SiO2 (amorphous, dried, strained and exposed Si, free OH: 1.4/nm²), N atom (bonded to 2 C and Hf, and to Si of the surface; one of 2 alike) of intact adsorbed HfCp(NMe2)3, 0.69 nm⁻² coverage | r²SCAN on r²SCAN+rVV10 geometries (remark: one small patch, and a learned potential made the glass; the surface is metastable, as it has a lower form; partly dissociated, with a bond stretched by over 18%) | ground-state QTAIM charge of N -1.45 e | Bader atomic charge q(N) in the core-hole final state, hole charge counted -1.28 e | adsorbate's uptake of Bader electrons in response to core ionisation (overstates the charge transfer) 0.16 | difference between the highest and lowest initial-state N 1s shifts of like atoms 0.24 eV
beta-Si3N4 [P63/m], P on Si's site next to interstitial O, charge -1 | r²SCAN | mean Bader charge per atom for 3 N atoms lying 1.7 Å from the defect center -2.23 e | Bader charge of one N atom 2.8 Å from the defect center -2.30 e | mean Bader charge per atom for 4 Si atoms lying 2.8 Å from the defect center 3.08 e | Bader charge of one N atom 3.1 Å from the defect center -2.21 e | mean Bader charge per atom for 2 Si atoms lying 3.1 Å from the defect center 3.08 e | mean Bader charge per atom for 2 Si atoms lying 3.6 Å from the defect center 3.08 e
MIM structure with a monoclinic HfO2(010) dielectric and TiN(001) electrodes, N atom (bonded to 5 Ti at 2.03 to 2.11 Å; in the electrode's outer plane) in a stack | r²SCAN (remark: one small model of the interface; the stack has a lower, rebuilt form) | ground-state QTAIM charge of N -1.70 e
Ru(0001), with a full layer of H in fcc hollows, N atom (in NH3; bonded to 3 H, and to Ru of the surface) of reacted NH2 (turned into NH3 (with H from the slab, on Ru)), coverage 0.99 per nm² | r²SCAN on r²SCAN+rVV10 geometries (remark: other products may be lower) | ground-state QTAIM charge of N -1.21 e | Bader atomic charge q(N) in the core-hole final state, hole charge counted -1.32 e | adsorbate's uptake of Bader electrons in response to core ionisation (overstates the charge transfer) 0.43
clean (111) surface of iridium, N atom (in C9H17N2Zr; bonded to 2 C and Zr, and to Ir of the surface; one of 2 alike) of reacted ZrCp(NMe2)3 (split into C9H17N2Zr (on Ir) and C2H6N (on Ir)), 0.98 nm⁻² coverage | r²SCAN on r²SCAN+rVV10 geometries (remark: other products may be lower) | ground-state QTAIM charge of N -1.17 e | Bader atomic charge q(N) in the core-hole final state, hole charge counted -1.17 e | adsorbate's uptake of Bader electrons in response to core ionisation (overstates the charge transfer) 0.72
clean AlN(10-10), surface N atom (bonded to H and 3 Al; level with the adsorbate-free surface's top heavy atom) beside reacted iPrOH (split into C3H7O (on Al) and H (on N)), 1.08 nm⁻² coverage | r²SCAN on r²SCAN+rVV10 geometries (remark: other products may be lower) | ground-state QTAIM charge of N -2.04 e | Bader atomic charge q(N) in the core-hole final state, hole charge counted -1.60 e
TaN(100) (cubic, clean, distorted), surface N atom (bonded to 5 Ta, and to Al of the adsorbate; 0.5 Å below the adsorbate-free surface's top heavy atom) beside intact adsorbed AlMe3, 0.65 nm⁻² coverage | r²SCAN on r²SCAN+rVV10 geometries (remark: the thin slab distorts; the surface is metastable, as it has a lower form) | ground-state QTAIM charge of N -1.98 e | Bader atomic charge q(N) in the core-hole final state, hole charge counted -1.59 e
pristine monoclinic HfO2(-111), N atom (bonded to 2 C and Hf) of intact adsorbed HfCp(NMe2)3, 0.76 nm⁻² coverage | r²SCAN on r²SCAN+rVV10 geometries | ground-state QTAIM charge of N -1.27 e | Bader atomic charge q(N) in the core-hole final state, hole charge counted -1.19 e | adsorbate's uptake of Bader electrons in response to core ionisation (overstates the charge transfer) 0.18
clean CoSi2(111) surface with Si–Co–Si trilayer termination, N atom (bonded to 2 C and Zr) of intact adsorbed Zr(NMe2)4, 0.91 nm⁻² coverage | r²SCAN on r²SCAN+rVV10 geometries | ground-state QTAIM charge of N -1.28 e
clean TiN(100), surface N atom (bonded to 5 Ti, and to Ti of the adsorbate; 0.1 Å above the adsorbate-free surface's top heavy atom) beside intact adsorbed TiCl4, 0.86 nm⁻² coverage | r²SCAN on r²SCAN+rVV10 geometries | ground-state QTAIM charge of N -1.85 e | Bader atomic charge q(N) in the core-hole final state, hole charge counted -1.55 e
amorphous HfO2 layer between (001)-oriented TaN electrodes, N atom (bonded to 1 Hf at 2.08 Å and 4 Ta at 2.13 to 2.27 Å; 0.7 Å outside the electrode's outer plane) in a stack | r²SCAN (remark: one small model of the interface) | ground-state QTAIM charge of N -1.65 e
clean (110) surface of tungsten, N atom (in C8H23N4Ti; bonded to 2 C and Ti, and to W of the surface; one of 3 alike) of reacted Ti(NMe2)4 (split into C8H23N4Ti (on W) and H (on W)), 0.88 nm⁻² coverage | r²SCAN on r²SCAN+rVV10 geometries (remark: other products may be lower) | ground-state QTAIM charge of N -1.31 e | Bader atomic charge q(N) in the core-hole final state, hole charge counted -1.24 e | adsorbate's uptake of Bader electrons in response to core ionisation (overstates the charge transfer) 0.79 | difference between the highest and lowest initial-state N 1s shifts of like atoms 0.45 eV
hydroxyl-terminated α-Al2O3(0001) at a bridging OH coverage of 15.3 nm⁻², N atom (in C9H17N2Zr; bonded to 2 C and Zr; one of 2 alike) of the adsorbed product of the step O-H* + ZrCp(NMe2)3 → O-Zr(C5H5)(NMe2)2* + HNMe2, 0.73 nm⁻² coverage | r²SCAN on r²SCAN+rVV10 geometries (remark: the product may have lower forms) | ground-state QTAIM charge of N -1.29 e | Bader atomic charge q(N) in the core-hole final state, hole charge counted -1.21 e | adsorbate's uptake of Bader electrons in response to core ionisation (overstates the charge transfer) 0.15 | difference between the highest and lowest initial-state N 1s shifts of like atoms 0.34 eV
Ge [Fd-3m], N on Ge's site at the extrinsic stacking fault on (111), charge +1 | r²SCAN (VASP) | Bader charge of N at the site nearest the fault plane -1.3 e | distance from N on the site closest to the fault plane to its nearest Ge neighbor 2.131 angstrom | off-center displacement of N at the site closest to the fault plane 0.00 angstrom | Bader charge on N in the bulk-like region far from the fault -1.3 e | smallest nitrogen–germanium separation well away from the fault 2.135 angstrom | N off-site displacement (far from the fault plane) 0.00 angstrom
GaN(10-10), with one F on each top Ga and one H on each top N, surface N atom (bonded to 4 Ga; 2.5 Å below the surface's top heavy atom; one of 6 alike) | r²SCAN on r²SCAN+rVV10 geometries | ground-state QTAIM charge of N -1.61 e | Bader atomic charge q(N) in the core-hole final state, hole charge counted -1.34 e
bare C54-TiSi2(001), N atom (bonded to 3 Si) of intact adsorbed trisilylamine, coverage 0.64 per nm² | r²SCAN on r²SCAN+rVV10 geometries (remark: the thin slab distorts; the surface is metastable, as it has a lower form; at best metastable, as a reacted form is lower; a bond of the surface opens) | ground-state QTAIM charge of N -2.30 e | Bader atomic charge q(N) in the core-hole final state, hole charge counted -1.75 e | adsorbate's uptake of Bader electrons in response to core ionisation (overstates the charge transfer) 0.60
clean Si(100)-p(2×2) surface with asymmetric dimers, N atom (bonded to 2 C and Si, and to Si of the surface; one of 2 alike) of intact adsorbed SiH(NMe2)3, 0.85 nm⁻² coverage | r²SCAN on r²SCAN+rVV10 geometries (remark: at best metastable, as a reacted form is lower) | ground-state QTAIM charge of N -1.60 e | Bader atomic charge q(N) in the core-hole final state, hole charge counted -1.40 e | adsorbate's uptake of Bader electrons in response to core ionisation (overstates the charge transfer) 0.24 | difference between the highest and lowest initial-state N 1s shifts of like atoms 0.10 eV